Computed values

* amorphous SiO2 between TiN(001) electrodes with 1.7 more O per nm², added O atom (bonded to 1 Si at 1.71 Å and 1 Ti at 1.78 Å with an angle of 110°; 2.0 Å into the amorphous SiO2 from the electrode's outer plane) at interstitial O (2.0 Å into the amorphous SiO2 from the electrode's outer plane) in a stack: r2SCAN (remark: one small model of the interface) ground-state Bader charge of O -1.28 e, occupancy gain of the atom carrying the core hole (states within about ±1 eV of E_F) -0.01
* am-InGaZnO₄, O atom (bonded to 4 Zn; 3.52 Å from the defect) at interstitial H (charge +1; as a hydroxyl; nearest metals Zn at 2.3 Å, Ga at 2.4 Å, Zn at 2.8 Å, In at 3.0 Å and Ga at 3.1 Å): HSE06 on r²SCAN geometries (remark: such values missed their lab check; a learned potential made the glass; the structure isn't a minimum in HSE06; includes a lasting rearrangement of the glass) ¹⁷O quadrupolar coupling constant C_Q 3.15 MHz
* gaseous RuMe(CO), name: carbonyl(methyl)ruthenium: ωB97M-V//ωB97X-D3(BJ) (remark: a ground state's spin is unsure) contribution of ruthenium 4d atomic orbitals to the molecular orbital holding the excess electron in the relaxed anion 100 %, rms radius of the added electron's orbital at the anion equilibrium geometry 1.1 Å
* hydroxylated (-111) surface of monoclinic HfO₂ with 2.3 terminal and 2.3 bridging OH groups per nm², Si atom (in C3H9Si; bonded to 3 C, and to O of the surface) of reacted SiMe3Cl (split into C3H9Si (on O) and Cl (on Hf)), θ = 0.76 nm⁻²: r²SCAN ΔSCF on r²SCAN+rVV10 geometries (remark: its lab check passed, but had no case like this; other products may be lower) Si 2p3/2 XPS binding energy referred to the vacuum level of the surface before adsorption and calibrated to a single measured peak 106.27 eV